Calculated properties

Within r2SCAN meta-GGA, a Ga dangling bond with three N back-bonds and added OH near the SiO2 interface on the polar faces of GaN (0.7 Å from the SiO2/Ga-face GaN(0001) interface (interface 1), on the GaN side) (remark: one site in one model; the site was built around H, so may be tight; a lower structure may be missing; its depth differs with its charge; not checked against measurements) is found to have an energy released on binding a free OH radical (positive if bound), charge +1 throughout of 1.58 eV.